DFT results

compound	space group	case	functional	remark	result
amorphous Al2O3 with 7.2 OH per nm²	-	(1-ethyl-1,4-cyclohexadiene)(ethylbenzene)ruthenium adsorbed, 1.11 nm² cell	transition-state theory on r2SCAN+rVV10	not checked against measurements; one patch of a glass that a learned potential made; the slab has a lower form	Arrhenius Ea for molecular desorption at 250 °C 1.10 eV; log10 A (s⁻¹), molecular desorption, 250 °C 18.6; log10(k_des/s⁻¹) for molecular desorption at 150 °C 5.5; log10(k_des/s⁻¹) for molecular desorption at 250 °C 8.0; log10(k_des/s⁻¹) for molecular desorption at 350 °C 9.7; log10(k_des/s⁻¹) for molecular desorption at 450 °C 10.9
polar orthorhombic (Pca21) HfO2 with Yb on 6.25% of the cation sites and compensating vacancies on 1.56% of the O sites	-	stress-free, one quasi-random Hf30Yb2O63 cell	r2SCAN+rVV10	-	mean atomic charge of Yb from Bader analysis 2.20 e; mean atomic charge of Hf from Bader analysis 2.73 e; mean atomic charge of O from Bader analysis -1.37 e
Zn-Hf co-doped wurtzite Al0.67Sc0.33N with 2.08% Zn and 2.08% Hf on the cation sites	-	zero stress, single Al30Sc16HfZnN48 SQS, monodomain state	GGA-PBEsol	the same calculation in r2SCAN+rVV10 missed its lab check	piezo coefficient d33 33.7 pm/V; piezo coefficient d31 -11.9 pm/V; piezo coefficient d15 -2.5 pm/V; effective piezoelectric coefficient d33,f of a clamped film along c 15.87 pm/V
the gas-phase dissociation SiMe3(tBu)⁺ → SiMe3⁺ + tBu	-	-	ωB97M-V//ωB97X-D3(BJ)	not checked against measurements	ΔE_diss(0 K) 1.40 eV
clean RuAl(110)	-	surface Ru atom (bonded to 6 Al and 4 Ru, and to C of the adsorbate; 0.1 Å above the adsorbate-free surface's top heavy atom; one of 2 alike) beside intact adsorbed RuCp2, at a coverage of 1.00/nm²	r2SCAN on r2SCAN+rVV10 geometries	at best metastable, as a reacted form is lower	ground-state q_Bader(Ru) -1.63 e; Ru Bader charge (core-hole state, incl. hole charge) -1.47 e
β-silicon nitride	P6_3/m	Ti–vacancy complex (Ti_Si–V_N), charge 0, spin 1/2, on the N site with 3 Si at a mean 1.73 Å, about Cs symmetry, nucleus: Ti with 4 N at 1.91 to 2.75 Å, part of the defect and with the most spin	PBEsol on HSE06 geometries	-	Voronoi spin population of the atom 0.531 electrons
Cl-doped amorphous In-Ga-O (one Cl_O, In:Ga = 1:2)	-	at an O site with original bond lengths of 1.84 and 1.88 Å (Ga–O) and 2.17 Å (In–O), EF at the CBM, relative to ½Cl2 and ½O2	HSE06 (relaxed in HSE06)	a learned potential made the glass; not checked against measurements; one site in one model	defect formation energy, q = +1 2.33 eV
GaF3(01-12) at its fivefold site	-	ligand transfer F* + HCl → Cl* + HF, which hands Cl to a top Ga atom (originally bonded to 5 F), 2.01 nm² cell	ωB97M-V//r2SCAN+rVV10	not checked against measurements; the ligand ends on another atom	reaction energy at infinite separation of both reactants and products -0.26 eV
Al₂Ti	Cmmm	Cl-for-Al substitution, Al site at Wyckoff position 2b, cell with a < b	LAK + defect scattering theory	not checked against measurements	Tr(Δρ0)/(3c) (c → 0) 29.8 μΩ cm per at.%
initially bare amorphous InGaZnO4, after replacing 3.4 O per nm² by 2 Cl each	-	1.16 nm² cell	r2SCAN+rVV10	a rebuilt layer, which a real surface needn't reach; one patch of a glass that a learned potential made	initial mean Bader charge of surface Ga later bonded to 1 added Cl 1.90 e; average Bader charge on surface Ga atoms with 1 added Cl, after surface modification 1.86 e; mean d(Ga–O) of intact back bonds, pre-modification, surface Ga receiving 1 added Cl 1.884 angstrom; mean Ga–O back-bond length after modification, intact back bonds of surface Ga bonded to 1 added Cl 1.851 angstrom
CHCCHO(ads) → CHCCO(ads) + H(ads) on the Cu(111) surface	-	-	harmonic transition-state theory on RPBE//rev-vdW-DF2	-	log10(kf/s⁻¹) at 200 °C 3.6; log10(kf/s⁻¹) at 300 °C 5.3; log10(kf/s⁻¹) at 400 °C 6.6; lg(k_rev/s⁻¹) at 300 °C, site-normalised, unit coverages 5.9; log10 of the probability of reaction per surface impingement from the gas at 300 °C -7.2
CoSi (cobalt monosilicide)	P2_13	one O atom captured by the Si monovacancy	r²SCAN	not checked against measurements	log10 of the vacancy concentration per host atom required to trap 50% of the O at 100 °C -29.0; log10 of the vacancy concentration per host atom required to trap 50% of the O at 400 °C -16.3; log10 of the vacancy concentration per host atom required to trap 50% of the O at 800 °C -10.5